First-principles data

Task: estimate the r²SCAN+rVV10 result for a surface Co atom (bonded to 9 Co, and to Cl of the adsorbate; 0.1 Å above the adsorbate-free surface's top heavy atom; one of 3 alike) beside the adsorbed product of the step MoO2Cl2 → MoO2Cl* + Cl* on clean Co(0001) (coverage = 1.19/nm2) (remark: the product may have lower forms).
Answer: shortest Co–Co bond length 2.41 Å, largest bond length d(Co–Co) 2.52 Å and distance from surface Co to the bonded Cl atom of the adsorbate 2.33 Å